DFT results

r²SCAN+rVV10 predicts that Na2HPO3·5H2O (Pmn21) has a hole density of states mass of 19 m_e, an effective density of valence states at 300 K of 2e+21 per cm³ and a distance to the next valence band of 0.00 eV.

r²SCAN+rVV10 predicts that tetragonal IrSr2SbN (#123) has a colour CIELAB (L*) of 74, a colour CIELAB (a*) of 0.00, a colour CIELAB (b*) of 8 and a colour CIELAB (C*) of 8.